Relaxed structures from a DFT study of the reaction SiH3* → SiH3(g) (desorption of a radical) at a surface C atom on otherwise H-covered diamond(001)-2×1

They can include metastable forms and reference structures, such as a clean host or a free molecule. Learned potentials proposed many of the starting structures, and made any amorphous part.

A slab (C112H34Si), relaxed in r2SCAN+rVV10 with the first 48 atoms held:
147
Lattice="10.0618 0 0 0 10.0618 0 0 0 22.5" pbc="T T F"
H 0 2.59 6
H 2.515 2.59 6
H 5.031 2.59 6
H 7.546 2.59 6
H 0 4.957 6
H 2.515 4.957 6
H 5.031 4.957 6
H 7.546 4.957 6
H 0 7.62 6
H 2.515 7.62 6
H 5.031 7.62 6
H 7.546 7.62 6
H 0 9.988 6
H 2.515 9.988 6
H 5.031 9.988 6
H 7.546 9.988 6
C 0 2.973 7.01
C 2.515 2.973 7.01
C 5.031 2.973 7.01
C 7.546 2.973 7.01
C 0 4.573 7.01
C 2.515 4.573 7.01
C 5.031 4.573 7.01
C 7.546 4.573 7.01
C 0 8.004 7.01
C 2.515 8.004 7.01
C 5.031 8.004 7.01
C 7.546 8.004 7.01
C 0 9.604 7.01
C 2.515 9.604 7.01
C 5.031 9.604 7.01
C 7.546 9.604 7.01
C 1.258 0 7.785
C 3.773 0 7.785
C 6.289 0 7.785
C 8.804 0 7.785
C 1.258 2.515 7.785
C 3.773 2.515 7.785
C 6.289 2.515 7.785
C 8.804 2.515 7.785
C 1.258 5.031 7.785
C 3.773 5.031 7.785
C 6.289 5.031 7.785
C 8.804 5.031 7.785
C 1.258 7.546 7.785
C 3.773 7.546 7.785
C 6.289 7.546 7.785
C 8.804 7.546 7.785
C 1.266 1.258 8.623
C 3.766 1.258 8.623
C 6.296 1.259 8.622
C 8.797 1.258 8.621
C 1.266 6.288 8.623
C 3.765 6.288 8.623
C 6.296 6.288 8.622
C 8.797 6.289 8.621
C 1.268 3.773 8.784
C 3.763 3.773 8.785
C 6.297 3.773 8.783
C 8.794 3.773 8.781
C 1.268 8.804 8.782
C 3.764 8.804 8.781
C 6.3 8.804 8.78
C 8.795 8.804 8.781
C 0 1.258 9.497
C 5.03 1.259 9.499
C 0 6.289 9.497
C 5.03 6.287 9.499
C 2.516 1.258 9.6
C 7.546 1.257 9.596
C -0.001 3.773 9.586
C 5.028 3.773 9.59
C 2.516 6.288 9.601
C 7.546 6.289 9.595
C 0.001 8.804 9.585
C 5.034 8.804 9.581
C 2.516 3.773 9.692
C 7.546 3.773 9.685
C 2.515 8.804 9.685
C 7.548 8.804 9.684
C 0.001 0.014 10.392
C 5.034 0.013 10.387
C 5.028 2.504 10.399
C 10.06 2.5 10.391
C 5.028 5.043 10.4
C 10.06 5.046 10.391
C 0.001 7.532 10.392
C 5.034 7.533 10.388
C 2.517 0.012 10.571
C 7.548 0.012 10.569
C 2.515 2.504 10.58
C 7.546 2.501 10.568
C 2.515 5.042 10.581
C 7.546 5.045 10.568
C 2.517 7.534 10.571
C 7.548 7.535 10.57
C 1.169 0.014 11.383
C 3.867 0.01 11.374
C 6.203 0.013 11.378
C 8.893 0.014 11.381
C 1.164 2.501 11.385
C 3.862 2.498 11.4
C 6.201 2.5 11.38
C 8.89 2.5 11.379
C 1.164 5.045 11.385
C 3.862 5.048 11.4
C 6.201 5.046 11.38
C 8.89 5.046 11.379
C 1.169 7.532 11.383
C 3.867 7.536 11.375
C 6.203 7.533 11.378
C 8.893 7.533 11.381
C 4.226 1.243 12.201
C 0.808 1.257 12.208
C 5.847 1.254 12.203
C 9.248 1.257 12.205
C 0.799 3.773 12.178
C 4.216 3.773 12.235
C 5.867 3.773 12.177
C 9.24 3.773 12.174
C 0.808 6.289 12.208
C 4.226 6.303 12.202
C 5.847 6.292 12.203
C 9.248 6.289 12.205
C 0.813 8.804 12.18
C 4.221 8.804 12.173
C 5.847 8.804 12.176
C 9.249 8.804 12.179
H 3.794 1.209 13.203
H 1.241 1.257 13.213
H 6.282 1.253 13.208
H 8.812 1.257 13.209
H 1.193 3.773 13.195
H 6.326 3.773 13.17
H 8.816 3.773 13.183
H 1.241 6.289 13.213
H 3.794 6.337 13.203
H 6.282 6.294 13.208
H 8.812 6.289 13.209
H 1.236 8.804 13.189
H 3.794 8.805 13.181
H 6.27 8.804 13.185
H 8.824 8.804 13.187
Si 3.645 3.773 14.061
H 2.829 2.593 14.44
H 2.827 4.952 14.439
H 4.837 3.774 14.953
